First-principles data

## magnesium iodide (No. 166), +3% isotropic strain within the (0001) plane
PBEsol+D3(BJ) results
E_strained − E_unstrained: 10.60 meV atom⁻¹
mean in-plane stress (negative in compression): 1.699 GPa

## CdGa2SnO6 (P-3m1), +2% biaxial strain in the (0001) plane
PBE+D3(BJ) results
E_strained − E_unstrained: 3.737 meV atom⁻¹
mean in-plane stress (negative in compression): 1.660 GPa

## Ag6InSn (No. 123), +2% axial strain in the [001] direction
SevenNet-0 (machine-learned potential) results
E_strained − E_unstrained: 0.774 meV atom⁻¹
uniaxial stress (+ tensile, − compressive): 0.658 GPa

## In2Al4AsPSb4 (No. 156), +3.38% shear, axes [1-100] and [11-20]
PBE results
E_strained − E_unstrained: 2.498 meV atom⁻¹
τ_shear: 0.867 GPa

## Ga4Al4P3As5 (Pm), -1.6% uniaxial strain along [010]
PET-OMat-S (machine-learned potential) results
E_strained − E_unstrained: 2.143 meV atom⁻¹
uniaxial stress (+ tensile, − compressive): -1.902 GPa

## TaWC2 (No. 123), +3.6% isotropic strain within the (100) plane
CHGNet 0.3.0 (machine-learned potential) results
E_strained − E_unstrained: 13.79 meV atom⁻¹
mean in-plane stress (negative in compression): 6.017 GPa

## monoclinic AlNbO4 (C2/m), +1% uniaxial strain along [001]
CHGNet 0.3.0 (machine-learned potential) results
E_strained − E_unstrained: 0.790 meV atom⁻¹
uniaxial stress (+ tensile, − compressive): 1.983 GPa

## HfZrN2 (No. 187), -1% isotropic strain within the (0001) plane
PET-OMAD-S (machine-learned potential) results
E_strained − E_unstrained: 3.858 meV atom⁻¹
mean in-plane stress (negative in compression): -5.465 GPa